hexagonal boron nitride, W_{B} by HSE -> zero-phonon line for hole capture in charge state 0 3.07 eV, Franck–Condon shift for hole capture at charge 0 0.79 eV, mean energy of the phonons coupled to hole capture by a centre of charge 0 97 meV, S (Huang–Rhys, lower bound) for h⁺ capture at q = 0 8.1, classical barrier for nonradiative hole capture in charge state 0 1.66 eV, photoluminescence peak energy for radiative recombination of a valence-band hole with the defect in charge state 0 2.29 eV
4H-silicon carbide, Pt_{i}, net spin moment: 1 μB for charge +1, 0 μB for charge 0 by HSE -> mass-weighted structural difference ΔQ = (Σ mi ΔR_i²)^½ between charge states +1 and 0 1.93 amu^½ Å, largest atomic displacement between the +1 and 0 charge states 0.16 Å
clean (110)-oriented molybdenum surface, one impact of a neutral 15 eV Ar atom, perpendicular incidence, nominal impact point 0.1 Å from the midpoint of the top layer's widest interatomic gap, incidence axis 1.56 and 1.72 Å from Mo atoms in that layer, Ts = 0 K, depth zero at the host's topmost atom and increasing into the bulk by r2SCAN molecular dynamics (remark: one trajectory, not a mean) -> projectile KE after 49.9 fs 0.25 eV, projectile KE after 77.5 fs 2.21 eV, projectile KE after 96.1 fs 2.92 eV, projectile KE after 113.1 fs 3.12 eV, projectile KE after 129.8 fs 3.16 eV, projectile KE after 146.4 fs 3.16 eV
InGaZnO4 in the amorphous state, Zn atom (bonded to 5 O at 1.91 to 2.34 Å), non-defective cell, melt-quench realization 6 by r²SCAN (remark: such values missed their lab check; a learned potential made the glass) -> ⁶⁷Zn quadrupolar coupling constant C_Q 28.9 MHz, quadrupole asymmetry parameter η 0.53
β-phase Si3N4 (0001) surface with areal densities of 6.0 NH2/nm² and 6.0 NH/nm², band of the rock of CH3 bonded to Si (the 3rd highest in wavenumber of 3 such; 2 modes per cell) at the reacting site after the step N-H* + SiMe3Cl → N-SiMe2Cl* + CH4, 1.5 nm² surface cell by r2SCAN+rVV10 (remark: such values missed their lab check in r2SCAN+rVV10; the product may have lower forms) -> intensity-weighted harmonic frequency ΣI_iω_i/ΣI_i 702 1/cm
gas-phase DI channel e⁻ + SiFClI → 2e⁻ + SiFI⁺ + Cl by r2SCAN-D4//ωB97X-D3(BJ) (remark: not checked against measurements) -> thermodynamic threshold energy at 0 K 12.35 eV
copper in No. 225, unsupported (100) film with a thickness of 1.79 nm, made, number of atomic layers: 10, T: 300 K, transport axis: [011] by RPBE on rescaled r2SCAN geometries (remark: not checked against measurements) -> ballistic conductance per unit width 26.1 G₀/nm, area-specific ballistic conductance G_bal/A 1.10 ×10¹⁵ S/m², bulk-normalized ballistic conductance per area 0.984, conductivity normalised by its bulk value at the same constant τ 0.929
body-centred cubic W(110) / H / body-centred cubic W(110) stack with H at 12.3 × 10¹⁴ cm⁻², bottom layer named first, in-plane close-packed directions parallel by GGA-PBEsol (remark: the same calculation in r2SCAN missed its lab check; an idealized interface; a lower structure may exist) -> work of separation for the easiest cleavage plane 5.06 J/m2
initially bare Si(100), with buckled dimers (p(2×2)), after adsorbing 8.5 H per nm², removal of one surface atom as SiH2(g), 1.18 nm² cell by rev-vdW-DF2//r2SCAN+rVV10 (remark: not checked against measurements; a rebuilt layer, which a real surface needn't reach; an upper bound) -> energy cost of removal at the easiest site found, with any ligands abstracted from the surface 4.35 eV
neutral Ar atom interacting with a neutral Hg atom in vacuum, b = 0 trajectory on the lowest electronic state found, as a function of relative translational energy by scalar-relativistic CCSD(T) (remark: not checked against measurements) -> classical turning point at 1 eV 2.495 Å, classical turning point at 3 eV 2.141 Å, classical turning point at 10 eV 1.761 Å, classical turning point at 30 eV 1.442 Å, classical turning point at 100 eV 1.121 Å, classical turning point at 300 eV 0.864 Å
alpha-quartz silica, nearest-neighbor Ge_{Si}–O_{i} pair, charge -1, spin 1/2, about C1 symmetry, nucleus: Si with 4 O at 1.60 to 1.62 Å, 4.25 Å from the atom with the most spin by PBEsol on HSE06 geometries -> ∫(ρ↑ − ρ↓) dV over the atom's Voronoi cell 0.000 electrons
a free-standing (111) film of 5 cation layers cut from polar orthorhombic (Pca21) HfO2, polar axis c, with 5 H2O taken up on each face per 45 Å² cell by one-shot HSE06 on r2SCAN+rVV10 orbitals and geometries (remark: not checked against measurements) -> polymorph energy of the bulk from which the slab was cut, measured from the monoclinic (P21/c) bulk 71.9 meV per cation
gas-phase dissociation WOCl4(PMe3) → WOCl3(PMe3) + Cl by PBE0-D3(BJ)//ωB97X-D3(BJ) (remark: not checked against measurements) -> D_0 2.22 eV
the gas-phase dissociative electron attachment e⁻ + ZrF4(AsH3) → ZrF3(AsH3) + F⁻ by B2GP-PLYP-D3(BJ)//ωB97X-D3(BJ) (remark: not checked against measurements) -> thermodynamic threshold energy at 0 K 3.38 eV
c-[C(CH2)CHCHCHCH]* + O* → c-[C(CH)CHCHCHCH]* + OH* on Ru(0001) by harmonic transition-state theory on rev-vdW-DF2 (remark: this method missed its lab check on barriers) -> log₁₀(k1/s⁻¹), forward step, per site with θ = 1 for each adsorbed reactant, T = 200 °C -3.9, log₁₀(k1/s⁻¹), forward step, per site with θ = 1 for each adsorbed reactant, T = 300 °C -0.9, log₁₀(k1/s⁻¹), forward step, per site with θ = 1 for each adsorbed reactant, T = 400 °C 1.2, 300 °C reverse rate constant per site at unit coverages, log10(k/s⁻¹) 5.9
free-standing (01-11) film of 6 cation layers cut from hexagonal (P-3m1) La2O3, indexed on a 3.9 × 3.9 × 6.1 Å cell, 2×1 cell, with 1 × (O replaced by 2 F) on each face per 55 Å² cell by r2SCAN+rVV10 (remark: not checked against measurements) -> average bond distance in metal layer 1 counting inward from the surface (mean of top and bottom) 2.407 Å, average bond distance in metal layer 2 counting inward from the surface (mean of top and bottom) 2.445 Å, average bond distance in metal layer 3 counting inward from the surface (mean of top and bottom) 2.447 Å
bare TiN(100), reaction [C4H11O3Si]* + Ru(tmm)(CO)3 → [C4H11O3Si]Ru(tmm)(CO)2* + CO (Ru(tmm)(CO)3 = tricarbonyl(trimethylenemethane)ruthenium) at a full inhibitor layer of butyltrihydroxysilane (bound by Si(nBu)(OH)3 → SiC4H11O3* + ½ H2; 5.6 per nm²), less one molecule per cell,, 1.78 nm² cell, gas at 10 Pa by transition-state theory on rev-vdW-DF2//r2SCAN+rVV10 (remark: not checked against measurements; from a constrained structure, not a true saddle; the final products' energy is unknown; with estimated vibrations) -> lg(r_net / s⁻¹) per site, competing pathways excluded, T = 150 °C -47.9, lg(r_net / s⁻¹) per site, competing pathways excluded, T = 250 °C -39.2, lg(r_net / s⁻¹) per site, competing pathways excluded, T = 350 °C -33.3
clean GaAs(110) slab, surface Ga atom (bonded to 3 As, and to O of the adsorbate; 0.5 Å below the adsorbate-free surface's top heavy atom; one of 2 alike) beside the adsorbed product of the step MoO2Cl2 → MoO2Cl* + Cl*, θ = 0.74 nm⁻² by r2SCAN ΔSCF on r2SCAN+rVV10 geometries (remark: its lab check passed, but had no case like this; its calibration, in a metal, may not carry over; the product may have lower forms) -> Ga 2p3/2 binding energy (referenced to the vacuum level of the adsorbate-free surface, calibrated to one measured line) 1121.90 eV
zinc-blende cadmium sulfide, Ni_{Cd} by r2SCAN with HSE06 band edges (remark: such peaks were too low in GaN; this method missed its lab check on levels) -> peak emission energy Eem for electron capture at charge +1 (if radiative) 1.32 eV
C in Fd-3m, N on C's site, charge -1, atom: C with 3 C at 1.45 to 1.46 Å, 2.2 Å from the defect by r2SCAN ΔSCF (remark: such values missed their lab check) -> ΔEB(C 1s) relative to the perfect crystal -4.91 eV, C 1s BE shift due to initial-state effects, relative to the perfect lattice -4.47 eV, screening contribution to the C 1s binding-energy shift with respect to the pristine crystal -0.44 eV
the gas-phase reaction AlCl2(OiPr) → AlHCl2 + Me2CO by r2SCAN-D4//PBE0-D3(BJ) (remark: not checked against measurements) -> enthalpy change of the reaction at 298 K 178.3 kJ/mol
pseudomorphic nickel on copper (100) by r2SCAN+rVV10 (remark: this method missed its lab check on wetting) -> incremental formation energy per atom of layer 1 vs. unstrained bulk metal (negative values indicate wetting) 0.40 eV, layer-resolved formation energy per atom, ML 2, relative to unstrained bulk metal -0.02 eV, layer-resolved formation energy per atom, ML 3, relative to unstrained bulk metal 0.03 eV, change in surface energy on adding the first monolayer, relative to the bulk metal 1.02 J/m2, adsorption energy per atom of the first monolayer, free-atom reference (positive = exothermic) 4.44 eV, burial energy per atom of the first monolayer, below the substrate's top layer -0.27 eV
breakup of surface-bound P2 into 2 adsorbed P on Al3Ta(110) terminated by Al by harmonic transition-state theory on rev-vdW-DF2 (remark: this method missed its lab check on barriers; the barrier may be too low, as DFT didn't follow the whole path) -> log10(k1/s⁻¹), forward step, T = 200 °C 1.5, log10(k1/s⁻¹), forward step, T = 300 °C 3.5, log10(k1/s⁻¹), forward step, T = 400 °C 5.0, 300 °C reverse rate constant per site at unit coverages, log10(k/s⁻¹) 5.4
aqueous cleavage of the Si-O bond of Si(CH=CH2)(OH)2-OSiH3 (a cluster model of a low-k film or a silane's monolayer) by HF2⁻, 3 additional explicit water molecules, 1 M etchant, associative mechanism by ωB97M-V/C-PCM//B3LYP-D4 (remark: this method missed its lab check) -> ΔG of the reactant complex vs. separated reactants (25 °C) 10.7 kJ/mol, Gibbs free energy of the first transition state (Si-F bond formation) relative to the separated reactants at 25 °C 55.0 kJ/mol, ΔG(INT) vs. separated reactants (adduct, 25 °C) 39.4 kJ/mol, ΔG(TS2, Si–O cleavage + H transfer) vs. separated reactants at 25 °C 49.6 kJ/mol, G_rel of the product complex (25 °C, reference: infinitely separated reactants) 17.8 kJ/mol
splitting of chemisorbed CHNH2 into adsorbed CNH2 and a hydrogen adatom on Al-terminated θ-CuAl2(001) by harmonic transition-state theory on optB88-vdW//rev-vdW-DF2 (remark: the same calculation in rev-vdW-DF2 missed its lab check on barriers) -> log10(k1/s⁻¹), forward step, T = 200 °C -2.4, log10(k1/s⁻¹), forward step, T = 300 °C 0.5, log10(k1/s⁻¹), forward step, T = 400 °C 2.6, 300 °C reverse rate constant per site at unit coverages, log10(k/s⁻¹) 9.5
boron incorporated interstitially at the coincidence phase boundary between Si-terminated, (111)-oriented CoSi2 and (0001)-oriented ruthenium, 0.86 nm² of interface per solute atom, supercell with 7:13 surface cells, rotation angle 5.2°, in-plane strains in Ru of 2% and 2% by RPBE (remark: not checked against measurements; an idealized interface, with no sites tried inside the Ru) -> segregation energy at the most stable site, relative to an interstitial site in bulk CoSi2 (negative = favourable) -2.60 eV
amorphous gallium-zinc oxide (1:2 Ga:Zn), Zn atom (neighbours O at 1.88, 1.94, 1.97 and 2.01 Å; nearest metal Ga at 2.98 Å; 5.96 Å from the defect) at an O vacancy holding one H (charge 0; as H on metal; the missing O was bonded to 4 Zn; nearest metals Zn at 1.7 Å, Zn at 2.0 Å, Zn at 2.3 Å, Zn at 2.7 Å and Zn at 3.2 Å) by LAK on r2SCAN geometries (remark: a learned potential made the glass; it may ionize in a larger cell; this form is never the stable one in HSE06) -> s-orbital spin population in the atom's PAW sphere 0.003 electrons, p-orbital spin population in the atom's PAW sphere 0.004 electrons, l = 2 spin population in the atom's PAW augmentation sphere 0.003 electrons
NiSrGe in No. 62, r²SCAN meta-GGA geometry, axes labelled c, a, b from longest to shortest by r2SCAN+SOC -> average Fermi velocity 3.22 ×10⁵ m/s
titanium disilicide in No. 70, Fe_{Si}, a < b < c axis setting by RPBE + defect scattering theory (remark: not checked against measurements) -> isotropic average of the dilute-limit defect resistivity per at.% 25.1 μΩ cm per at.%
hydroxylated α-Al2O3 (0001) facet with bridge-bonded OH at a surface concentration of 15.3/nm², C atom (in a molecule with no bond to the surface; bonded to H and 2 C; one of 5 alike) of intact adsorbed aniline, θ = 0.73 nm⁻² by r2SCAN+rVV10 -> internuclear distance of the carbon-hydrogen bond 1.08 Å, shortest C-C bond distance 1.39 Å, longest C–C bond 1.40 Å, height h above the top non-H atom of the adsorbate-free slab 3.1 Å
CuHfGe2 in No. 129, at the r2SCAN equilibrium geometry by r2SCAN + Boltzmann transport with a constant relaxation time (remark: this method missed its lab check on Hall coefficients for a constant mean free path) -> ordinary Hall coefficient for B ∥ a and ωcτ ≪ 1 at 295 K (RH < 0 for electrons) 4.17 ×10⁻¹⁰ m³/C, low-field ordinary Hall coeff. (295 K, B ∥ c, n-type negative) 0.278 ×10⁻¹⁰ m³/C, direction-averaged ordinary low-field Hall coefficient RH at 295 K (negative for electrons) 2.88 ×10⁻¹⁰ m³/C
CH3NCH adsorbed on Sc/Si-terminated ScSi(010) (axes c < a < b) by rev-vdW-DF2 (remark: this method missed its lab check) -> formation energy relative to CH4(g), NH3(g) and H2(g) 1.79 eV